DFT results

We ran PET-OMat-S (machine-learned potential) on the (100) surface of VRhAs (Pnma) (9.1 Å film) and found that its γ_surf is 1.50 J m-2.
When the (100) surface of HfPtPd2 (I4/mmm) (5.9 Å film) is calculated with PBEsol, the vacuum work function is 4.43 eV.
When a Sb dopant on an As site in U3As4 (I-43d, no. 220) (1 in 16) is calculated with PBEsol, the a-axis length is 8.403 Å, the average distance from the impurity site to the 9 nearest atoms is 3.047 Å and the volumetric strain based on volume per atom is 1.351 %.
We ran r2SCAN on antifluorite dipotassium polonide and found that its a-axis length is 8.361 Å.
When Tl2ZnSiTe4 (100) (I-42m, no. 121) (8.3 Å film) is calculated with LDA, the E_vac − E_VBM is 5.47 eV.
When BaSc2As2 (101) (I4/mmm, no. 139) (4.2 Å film) is calculated with SCAN+rVV10, the vacuum work function is 3.10 eV.
When CsGaCl3 (010) (P-1, no. 2) (13.3 Å film) is calculated with PBEsol+D3(BJ) (remark: doubtful: it includes the strain energy of another functional's geometry), the γ_surf is 0.19 J m-2.
We ran HSE06 on a (100)-oriented film of FeIrB (about 8 Å thick (on the ordered crystal's own axes), with Mn for the outermost Fe) and found that its calculated E_g is 0.00 eV.
We ran r2SCAN+rVV10 on Ga7P2As3Sb2 (R3m, no. 160) and found that its formation enthalpy is -0.34 eV/atom.
We ran HSEsol on a (100)-oriented film of BaPt2Zn4 (about 8 Å thick (on the ordered crystal's own axes), with Ga for the outermost Zn) and found that its N(E) within ~0.2 eV of E_F is 0.299 states/eV per atom.
When a Mn dopant on a Ta site in double perovskite strontium aluminum tantalate (Fm-3m, no. 225) (1 in 4) is calculated with MS1 (remark: doubtful: the moment doesn't fit the electron count, so bands are partly filled on this k-mesh), the calculated widest band gap in the vicinity of the Fermi level is 2.698 eV and the calculated occupied-unoccupied gap is 0.000 eV.
We ran r2SCAN on a neutral vacancy on the Cr sublattice in Mo4Cr3 (P6/mmm, no. 191) (28-atom cell, Cr-rich) and found that its energy of formation is 2.44 eV.
When Mn3FeAu8Zn4 (Pm-3m, no. 221) is calculated with MACE-MPA-0 (machine-learned potential), the formation enthalpy is -0.12 eV/atom.
When TaPd (110) (P4/mmm, no. 123) (11.8 Å film) is calculated with WC, the N(E) within ~0.2 eV of E_F is 0.903 states/eV per atom.
When N substituting for P in Cd3PCl3 (Pm) (1 in 4) is calculated with HSE06 (remark: doubtful: it includes the strain energy of another functional's geometry), the energy of substitution is 1.69 eV.
We ran HSE06 on a neutral vacancy on the Ti sublattice in half-Heusler TiPdGe (48-atom cell) (remark: doubtful: the run may have ended in a false, metastable or unconverged electronic or spin state) and found that its calculated widest band gap in the vicinity of the Fermi level is 0.312 eV, its calculated occupied-unoccupied gap is 0.000 eV and its maximum local spin moment is 0.128 Bohr magnetons.
We ran r2SCAN on Mn2AlO6 (P-31m, no. 162) and found that its formation enthalpy is -2.16 eV/atom.
We ran LDA on LaNiSiN (100) (P4/nmm, no. 129) (7.6 Å film) (remark: doubtful: it includes the strain energy of another functional's geometry) and found that its γ_surf is 1.79 J m-2.
When Cd4SnS5 (100) (I4/mmm, no. 139) (7.7 Å film) is calculated with HSE06, the E_vac − E_VBM is 5.33 eV.
When a neutral vacancy on the Al sublattice in FeAl2B2 (P4/mbm, no. 127) (40-atom cell, from the pure elements) is calculated with HSE06 (remark: doubtful: it includes the strain energy of another functional's geometry), the energy of formation is 2.41 eV.
We ran TASK on SrBi2O6 (P-31m, no. 162) and found that its median photon energy hν for optical transitions is 8.118 eV.
When RbCdSbBr2Cl4 (C2, no. 5) is calculated with optPBE-vdW (remark: doubtful), the harmonic mean of the directional hole effective masses is 3.136 m_e.
When L12 TaRh3 (111) (6.7 Å film) is calculated with PET-MAD-S 1.6 (machine-learned potential), the γ_surf is 2.74 J m-2.
We ran HSE06 on Ag2Ga (P-62m, no. 189) and found that its calculated E_g is 0.00 eV.